{"compound": "Ge1 Hf1 O5 Sr1", "space_group": "C2/c, monoclinic", "method": "r2SCAN shifted to the HSE06 gap", "refractive index at 589 nm for light polarized almost perpendicular to the bc plane": 1.81, "b-axis refractive index at 589 nm": 1.85, "refractive index at 589 nm at 6° to the c axis": 1.88}
{"compound": "As2 Mg2 Ni1 Pd1", "space_group": "Ibam, orthorhombic", "method": "r2SCAN", "magnitude of e²qQ/h at the Ni site [MHz]": 13.0, "highest-frequency Ni NQR line [MHz]": 7.28, "principal EFG component Vzz at the As site [×10²¹ V/m²]": -8.19, "asymmetry parameter η of the As EFG tensor": 0.01, "magnitude of e²qQ/h at the As site [MHz]": 61.6, "highest-frequency As NQR line [MHz]": 30.8}
{"compound": "double perovskite Ba2CoWO6", "method": "r2SCAN+U", "conduction-band effective mass [m0]": 2.40}
{"compound": "Hf1 In2 O8 Te1", "space_group": "Cmmm, orthorhombic", "method": "r2SCAN", "electron effective mass along c [m0]": 0.30, "me*[100] [m0]": 0.34, "electron effective mass along the b axis [m0]": 0.44}